Simulation summary

Cu₂ZnGeTe₄ [I-4], uniaxial strain ∥ [001]: +1.5% / r2SCAN / mean transverse strain: -0.518 %
Zr₂PdLi₃Al₂ [P3m1] / r²SCAN+rVV10 / formation energy: -0.14 eV/atom
Cu₃AgAl₃ [P1], P1 configuration, 42% heteroatomic pairs / HSE06 (remark: doubtful: it includes the strain energy of another functional's geometry) / energy relative to the P1 order with 50% unlike pairs: 1.946 meV/atom
Hf2Ga3 [P-1] / PET-MAD-S 1.6 (machine-learned potential) (remark: without LO-TO splitting) / highest zone-center phonon: 224 cm-1